Simulation summary

InB<sub>7</sub>P<sub>6</sub>As<sub>2</sub> (space group #156), (0001) in-plane biaxial strain of +0.8%
functional: r2SCAN+D3(BJ)
ε<sub>⊥</sub> (normal to the (0001) plane): -0.097 %

Hg<sub>3</sub>S<sub>2</sub>Se (space group #186), (0001) in-plane biaxial strain of +3%
functional: r2SCAN meta-GGA
ε<sub>⊥</sub> (normal to the (0001) plane): -2.624 %

Fe<sub>3</sub>Al<sub>2</sub>Si (iron aluminum silicide) (space group #164), (0001) in-plane biaxial strain of +1%
functional: GGA-PBEsol
ε<sub>⊥</sub> (normal to the (0001) plane): -0.489 %

ordered Cd<sub>0.25</sub>Zn<sub>0.75</sub>O (space group #166), (0001) in-plane biaxial strain of +2%
functional: r2SCAN meta-GGA
ε<sub>⊥</sub> (normal to the (0001) plane): -1.672 %

B8 AlAs, (0001) in-plane biaxial strain of -2%
functional: r2SCAN meta-GGA
ε<sub>⊥</sub> (normal to the (0001) plane): 1.628 %

Hf<sub>2</sub>Nb<sub>2</sub>WC<sub>5</sub> (hafnium niobium tungsten carbide) (space group #160), (0001) in-plane biaxial strain of +0.8%
functional: r2SCAN meta-GGA
ε<sub>⊥</sub> (normal to the (0001) plane): -0.482 %

D019 Fe<sub>3</sub>Ge (space group #194), (0001) in-plane biaxial strain of -3.6%
functional: GGA-PBEsol
ε<sub>⊥</sub> (normal to the (0001) plane): 2.252 %

TaOsAgO<sub>6</sub> (tantalum osmium silver oxide) (space group #149), (0001) in-plane biaxial strain of -1%
functional: r2SCAN meta-GGA
ε<sub>⊥</sub> (normal to the (0001) plane): 1.180 %

Ir<sub>3</sub>Si<sub>2</sub> (iridium silicide) (space group #164), (0001) in-plane biaxial strain of +2%
functional: r2SCAN meta-GGA
ε<sub>⊥</sub> (normal to the (0001) plane): -2.475 %

TiMnTe<sub>4</sub> (titanium manganese telluride) (space group #164), (0001) in-plane biaxial strain of +3%
functional: rev-vdW-DF2
ε<sub>⊥</sub> (normal to the (0001) plane): -2.825 %

Sr<sub>3</sub>MnN<sub>3</sub> (strontium manganese nitride) (space group #176), (0001) in-plane biaxial strain of +0.5%
functional: r2SCAN meta-GGA
ε<sub>⊥</sub> (normal to the (0001) plane): -0.313 %

U2NiZnSn2 (space group P-6m2), +1% biaxial strain in the (0001) plane
functional: GGA-PBEsol
ε<sub>⊥</sub> (normal to the (0001) plane): -1.570 %

Sc<sub>3</sub>IrO<sub>6</sub> (scandium iridium oxide) (space group #148), (0001) in-plane biaxial strain of -0.5%
functional: r2SCAN meta-GGA
ε<sub>⊥</sub> (normal to the (0001) plane): 0.632 %

LaRu<sub>2</sub>FeO<sub>6</sub> (lanthanum ruthenium iron oxide) (space group #146), (0001) in-plane biaxial strain of +1.2%
functional: r2SCAN meta-GGA
ε<sub>⊥</sub> (normal to the (0001) plane): -1.866 %

ScGe<sub>2</sub>BiTe<sub>5</sub> (space group #156), (0001) in-plane biaxial strain of -1%
functional: r2SCAN+rVV10
ε<sub>⊥</sub> (normal to the (0001) plane): 0.773 %

Co6PtGe4 (space group P3m1), +3% biaxial strain in the (0001) plane
functional: GGA-PBEsol
ε<sub>⊥</sub> (normal to the (0001) plane): -3.297 %

Mg<sub>2</sub>Cd<sub>5</sub>Te<sub>7</sub> (magnesium cadmium telluride) (space group #160), (0001) in-plane biaxial strain of +0.75%
functional: HSE06 hybrid DFT
ε<sub>⊥</sub> (normal to the (0001) plane): -0.583 %

Cu<sub>7</sub>MgS<sub>5</sub>Se<sub>3</sub> (space group #156), (0001) in-plane biaxial strain of +1%
functional: r2SCAN meta-GGA
ε<sub>⊥</sub> (normal to the (0001) plane): -1.079 %

Be<sub>2</sub>BO<sub>3</sub>H (space group #167), (0001) in-plane biaxial strain of +1.5%
functional: HSE06 hybrid DFT
ε<sub>⊥</sub> (normal to the (0001) plane): -1.172 %

ordered Hg<sub>0.75</sub>Zn<sub>0.25</sub>S<sub>0.5</sub>Te<sub>0.5</sub> (space group #156), (0001) in-plane biaxial strain of +2.4%
functional: r2SCAN meta-GGA
ε<sub>⊥</sub> (normal to the (0001) plane): -1.693 %

LaAgSeSO8 (space group P3m1), +1.2% biaxial strain in the (0001) plane
functional: HSE06 hybrid DFT
ε<sub>⊥</sub> (normal to the (0001) plane): -1.196 %

ordered InTe<sub>0.5</sub>Se<sub>0.25</sub>S<sub>0.25</sub> (space group #160), (0001) in-plane biaxial strain of +1.5%
functional: HSE06+D3
ε<sub>⊥</sub> (normal to the (0001) plane): -1.394 %

SnCaC<sub>2</sub>O<sub>6</sub> (space group #148), (0001) in-plane biaxial strain of -1.5%
functional: HSE06 hybrid DFT
ε<sub>⊥</sub> (normal to the (0001) plane): 2.269 %

RaPtCl<sub>6</sub> (radium platinum chloride) (space group #166), (0001) in-plane biaxial strain of +1.5%
functional: HSE06 hybrid DFT
ε<sub>⊥</sub> (normal to the (0001) plane): -0.694 %